With GW (G0W0@r²SCAN), we obtain for rhombohedral RbBiSTe [R3m, No. 160] (with the lattice vectors of CsBiSTe) a calculated lowest direct bandgap of 2.186 eV.
Calculations on cubic MoSnO4 [P2_13, No. 198] (+3% biaxial strain in (001), no Poisson relaxation) with HSE06 yield a calculated lowest direct bandgap of 4.044 eV.
Calculations on monoclinic Mg2Cd2Hg2TeS5 [C2, No. 5] (uniaxially strained by -1.5% along [010]) with HSE06 yield a calculated lowest direct bandgap of 1.642 eV, a strain-induced change in total energy of 0.480 meV atom⁻¹ and a tension-positive uniaxial stress of -0.384 GPa.
With revM11, we obtain for rhombohedral AlBNAs [R3m, No. 160] (-2% equibiaxial strain in (11-20)) a calculated lowest direct bandgap of 6.474 eV.
Calculations on Zn2SnSiAs4 [I-42m] with r2SCAN yield a calculated lowest direct bandgap of 0.400 eV.
With HSE06, we obtain for orthorhombic BaYCuSe3 [Cmcm, No. 63] (-3% equibiaxial strain in (001)) a calculated lowest direct bandgap of 2.002 eV.
Calculations on cubic AcSCl [F-43m, No. 216] with HSE06 yield a calculated lowest direct bandgap of 4.837 eV.
With LDA (VWN), we obtain for hexagonal RbLuTe2 [P6_3/mmc, No. 194] a calculated lowest direct bandgap of 1.944 eV.
With DSH, we obtain for BaTi2O5 [Pmmn] a calculated lowest direct bandgap of 6.660 eV.
With r2SCAN, we obtain for cubic perovskite CsHgF3 (-3.6% biaxial strain in (111), no Poisson relaxation) a calculated lowest direct bandgap of 3.752 eV.
In experiments on SrO (NaCl type, Fm-3m), the smallest direct gap is 5.79 eV (single crystal, 2 K, direct gap at X point). Calculations on hexagonal SrO [P6_3/mmc, No. 194] with AM05 yield a calculated lowest direct bandgap of 2.779 eV.
With r2SCAN, we obtain for rhombohedral Pb3SnSe3Te [R3m, No. 160] (-3% biaxial strain in (0001), no Poisson relaxation) (remark: doubtful: the gap is so narrow that the bands may be crossed or inverted) a calculated lowest direct bandgap of 0.252 eV.
Calculations on rhombohedral HgZn4Se2Te3 [R3m, No. 160] (uniaxially strained by +1.2% along [11-20]) with HSE06 yield a calculated lowest direct bandgap of 0.619 eV.
Calculations on monoclinic Rb4HCl2Br [P2/m, No. 10] (with the lattice vectors of Cs4HCl2Br) with HSE06 yield a calculated lowest direct bandgap of 4.134 eV.
Calculations on trigonal GaAlAsSb [P3m1, No. 156] (-3.6% biaxial strain in (0001), no Poisson relaxation) with HSE06 yield a calculated lowest direct bandgap of 1.197 eV.
With rVV10+SOC, we obtain for tetragonal Ba2HfS2Se2 [I4/mmm, No. 139] (+2.4% biaxial strain in (001), no Poisson relaxation) a calculated lowest direct bandgap of 0.698 eV.
With HSE06, we obtain for monoclinic Sr2HfSnO6 [C2/m, No. 12] a calculated lowest direct bandgap of 5.968 eV.
Calculations on orthorhombic LaLu3O6 [Pmn2_1, No. 31] (+2% equibiaxial strain in (100)) with HSE06 yield a calculated lowest direct bandgap of 3.961 eV.
Calculations on orthorhombic InGaAl2N4 [Amm2, No. 38] with r²SCANh yield a calculated lowest direct bandgap of 2.823 eV.
Calculations on rhombohedral Ti2Pt2GeSi [R3m, No. 160] (-2.25% uniaxial deformation along [0001], cell otherwise fixed) with GW (G0W0@r²SCAN) yield a calculated lowest direct bandgap of 1.804 eV.
With PBEsol, we obtain for rhombohedral Ba2PdSe [R-3m, No. 166] a calculated lowest direct bandgap of 0.747 eV.
Calculations on rhombohedral Mg2Zn3S2Se3 [R3m, No. 160] with PBEsol yield a calculated lowest direct bandgap of 1.548 eV.
With mBEEF, we obtain for rhombohedral RbAlC2O6 [R-3, No. 148] a calculated lowest direct bandgap of 5.457 eV.
With GFN1-xTB (tight binding), we obtain for cubic GeSi7C8 [F-43m, No. 216] a calculated lowest direct bandgap of 2.023 eV.